Within rev-vdW-DF2, a sheet of TiSnTaS6 [Cm] (1 layer) (remark: doubtful) is found to have a work function φ of 5.82 eV.
Within r²SCAN+D3(BJ), HfZr2Se3S3 [Cm] is found to have a crystallographic density Dx of 5.321 g/cm³, an avg. NN distance rNN of 2.583 Å, a length of lattice vector a of 13.65 Å, a b of 3.714 Å, a unit-cell edge length c of 8.863 Å and a ∠(a, c) of the conventional cell of 105.5 deg.
A (101) slab of HfTa2Al2 [P4/mbm] (10.8 Å film) was studied in r²SCAN+SOC, where its near-Fermi-level density of states (DOS, window half-width ≈ 0.2 eV) equals 0.634 states/eV per atom.
In3Ga3Al4P6Sb4 [Cm] was studied in SG4, where its V/N equals 24.9 Å3/atom.